DFT results

Within r2SCAN+rVV10, the As_Ni defect in hexagonal perovskite barium nickel trioxide (sublattice concentration 1/6) is found to have a net spin magnetic moment per cell of 1 μ_B and a largest on-site spin moment of 0.475 μ_B.

In experiments on SnS (Pnma), the electron affinity is 3.65 eV (single crystal, 300 K, XPS and IPES). stannous sulfide(001) (P4/nmm, #129) (d_slab = 5.7 Å) was studied in HISS+SOC, where its electron affinity χ equals 2.91 eV.

The neutral Al_Ti defect (16-fold site) in Ti₆Al₇ (R3̄m, #166) (supercell of 52 atoms, under titanium-rich conditions) was studied in SevenNet-l3i5 (machine-learned potential), where its E_f equals 1.23 eV.

Within HSE06, Nb2VCr21 (C2/m) is found to have a theoretical band-gap energy of 0.00 eV.